cleavage of the Si–N bond of the silicon nitride cluster model Si(NH₂)₂(OH)-NHSiH₃ by HCl in aqueous solution, extra explicit H2O: 3, etchant: 1 mol/L, preassociated, mechanism: associative
functional: LC-ωPBE-D3(BJ)/SMD//B3LYP-D4
remark: this method missed its lab check; probably overstates the barrier, as another protonated group would leave first; ωB97M-V's Si-N barriers are far below those from measured etch rates
Gibbs free energy of activation ΔG‡ at 25 °C for the greatest climb from the reactants or any previously reached minimum: 103.9 kJ mol⁻¹
log10 of the Eyring rate constant per bond (s⁻¹) at 25 °C and 1 M preassociated etchant: -5.4

the aqueous cleavage of the Si-H bond of Si(SiH3)3-H (a cluster model of silicon) by HF, 3 further explicit waters, etchant at 1 mol/L, direct path with no adduct
functional: ωB97M-V/C-PCM//B3LYP-D4
remark: this method missed its lab check
Gibbs free energy of activation ΔG‡ at 25 °C for the greatest climb from the reactants or any previously reached minimum: 117.1 kJ mol⁻¹
log10 of the Eyring rate constant per bond (s⁻¹) at 25 °C and 1 M etchant: -7.7

attack of aqueous HF₂⁻ on SiGe beneath its native oxide (modeled by the Ge(OSiH₃)(SiH₃)₂-SiH₃ cluster) with rupture of the Ge–Si bond, associative pathway, 3 additional explicit waters, etchant concentration 1 mol/L
functional: PBE0-D3(BJ)/SMD//B3LYP-D4
remark: this method missed its lab check; ωB97M-V's barriers for Ge and SiGe are far above those from measured etch rates
Gibbs free energy of activation ΔG‡ at 25 °C for the greatest climb from the reactants or any previously reached minimum: 154.8 kJ mol⁻¹
log10 of the Eyring rate constant per bond (s⁻¹) at 25 °C and 1 M etchant: -14.3

aqueous cleavage of the Ge-H bond of GeH(GeH3)2-H (a cluster model of germanium) by two HF, 3 additional explicit water molecules, 1 M preassociated etchant, direct pathway without adduct formation
functional: PBE0-D3(BJ)/SMD//B3LYP-D4
remark: this method missed its lab check; ωB97M-V's barriers for Ge and SiGe are far above those from measured etch rates
Gibbs free energy of activation ΔG‡ at 25 °C for the greatest climb from the reactants or any previously reached minimum: 137.7 kJ mol⁻¹
log10 of the Eyring rate constant per bond (s⁻¹) at 25 °C and 1 M preassociated etchant: -11.3

aqueous oxidation of the Si-H bond of Si(OH)-H on an edge of a ten-atom cage cut from silicon and capped with H, as on a (100) face (a cluster model of silicon) by peracetic acid, 1 M etchant plus 3 more explicit water molecules, one-step oxidation channel, not the lowest channel identified
functional: PBE0-D3(BJ)/SMD//B3LYP-D4
remark: this method missed its lab check
Gibbs free energy of activation ΔG‡ at 25 °C for the greatest climb from the reactants or any previously reached minimum: 96.8 kJ mol⁻¹

germanium–hydrogen bond cleavage by H₃PO₄ in aqueous media for germanium modeled as a GeH(GeH₃)₂–H cluster, explicit solvation by 3 extra waters, 1 molar etchant, direct channel, not via an adduct
functional: r2SCAN-D4/SMD//B3LYP-D4
remark: this method missed its lab check; ωB97M-V's barriers for Ge and SiGe are far above those from measured etch rates
Gibbs free energy of activation ΔG‡ at 25 °C for the greatest climb from the reactants or any previously reached minimum: 137.1 kJ mol⁻¹
log10 of the Eyring rate constant per bond (s⁻¹) at 25 °C and 1 M etchant: -11.2

aqueous cleavage of the Si-O bond of Si(OH)2-O in the ring Si(OH)2O(SiH2O)2 (a cluster model of strained SiO2) by water (helped by H3PO4), associative pathway, 3 additional explicit waters, etchant concentration 1 mol/L
functional: ωB97M-V/SMD//B3LYP-D4
remark: this method missed its lab check
Gibbs free energy of activation ΔG‡ at 25 °C for the greatest climb from the reactants or any previously reached minimum: 83.0 kJ mol⁻¹
log10 of the Eyring rate constant per bond (s⁻¹) at 25 °C and 1 M etchant: -1.8
common logarithm of the per-bond second-order rate constant k2 in L mol⁻¹ s⁻¹ (Eyring theory, 25 °C, infinite dilution): -1.8

Ge–H bond cleavage in the germanium cluster model GeH(GeH₃)₂-H by HF₂⁻ in aqueous solution, explicit solvation by 2 extra waters, 1 molar etchant, direct channel, not via an adduct
functional: ωB97M-V/SMD//B3LYP-D4
remark: this method missed its lab check; ωB97M-V's barriers for Ge and SiGe are far above those from measured etch rates
Gibbs free energy of activation ΔG‡ at 25 °C for the greatest climb from the reactants or any previously reached minimum: 133.0 kJ mol⁻¹
log10 of the Eyring rate constant per bond (s⁻¹) at 25 °C and 1 M etchant: -10.5
common logarithm of the per-bond second-order rate constant k2 in L mol⁻¹ s⁻¹ (Eyring theory, 25 °C, infinite dilution): -10.5

Zn-O bond cleavage in Zn(OH)(H₂O)₂-OZn(OH)(H₂O)₂ (a cluster model for In, Ga, Zn or Sn oxides such as IGZO or ITO) by OH⁻ in aqueous solution, hydrolysis in 1 M etchant with 3 extra explicit solvent waters
functional: LC-ωPBE-D3(BJ)/SMD//B3LYP-D4
remark: this method missed its lab check; the metal has fewer neighbors than in many solids, so may react far more easily than its film; the metal may hold too few waters; ωB97M-V's barriers on metals are below measured ones; forms with a further bridge, which can be much lower, were left out
Gibbs free energy of activation ΔG‡ at 25 °C for the greatest climb from the reactants or any previously reached minimum: 45.4 kJ mol⁻¹
log10 of the Eyring rate constant per bond (s⁻¹) at 25 °C and 1 M etchant: 4.8

Si-Si bond oxidation by H₂O₂ in water (silicon cluster model SiF₃-SiH₃), stepwise oxidation mechanism, 3 additional explicit waters, etchant concentration 1 mol/L
functional: PBE0-D3(BJ)/SMD//B3LYP-D4
remark: this method missed its lab check
Gibbs free energy of activation ΔG‡ at 25 °C for the greatest climb from the reactants or any previously reached minimum: 47.7 kJ mol⁻¹
log10 of the Eyring rate constant per bond (s⁻¹) at 25 °C and 1 M etchant: 4.4

the aqueous cleavage of the Ge-O bond of GeH2(SiH3)-OH (a cluster model of SiGe) by HCl, 3 further explicit waters, etchant at 1 mol/L, its parts already together, associative path
functional: r2SCAN-D4/SMD//B3LYP-D4
remark: this method missed its lab check
Gibbs free energy of activation ΔG‡ at 25 °C for the greatest climb from the reactants or any previously reached minimum: 23.1 kJ mol⁻¹
log10 of the Eyring rate constant per bond (s⁻¹) at 25 °C and 1 M preassociated etchant: 8.8

aqueous wet-etch step in which HF breaks the Si-Br bond of SiH₂(SiH₃)-Br (a cluster model for silicon previously etched with a halogen), associative pathway, 3 additional explicit waters, etchant concentration 1 mol/L
functional: r2SCAN-D4/SMD//B3LYP-D4
remark: this method missed its lab check; rough, as its top isn't a saddle
Gibbs free energy of activation ΔG‡ at 25 °C for the greatest climb from the reactants or any previously reached minimum: 32.6 kJ mol⁻¹
log10 of the Eyring rate constant per bond (s⁻¹) at 25 °C and 1 M etchant: 7.1